Ni<sub>3</sub>PtPd<sub>3</sub>Al (C2/c, no. 15)
functional: HSE06
net magnetic moment μ: 0.4 μB/atom

Hf2VSe3Te3 (P3m1)
functional: rev-vdW-DF2
net magnetic moment μ: 0.1 μB/atom

Mn3Fe3Co2Ni4 (P2/m)
functional: r2SCAN
net magnetic moment μ: 2.2 μB/atom

Fe<sub>5</sub>Si (P-62m, no. 189), (0001) in-plane biaxial strain of +1%, no out-of-plane cell relaxation
functional: PBEsol
net magnetic moment μ: 0.7 μB/atom

Fe<sub>2</sub>Ni<sub>3</sub>Cu (P4/mmm, no. 123), -0.75% isotropic strain within the (110) plane
functional: PBEsol
net magnetic moment μ: 1.1 μB/atom

V<sub>2</sub>MoSe<sub>4</sub>Te<sub>2</sub> (P3m1, no. 156), in the unit cell of Ta<sub>2</sub>MoSe<sub>4</sub>Te<sub>2</sub>
functional: rVV10
net magnetic moment μ: 0.2 μB/atom

LaMnSbO<sub>6</sub> (P312, no. 149), (0001) in-plane biaxial strain of +2%, no out-of-plane cell relaxation
functional: HSE06
net magnetic moment μ: 0.3 μB/atom

Gd<sub>3</sub>TiO (P-4m2, no. 115)
functional: PBEsol
remark: doubtful
net magnetic moment μ: 0.0 μB/atom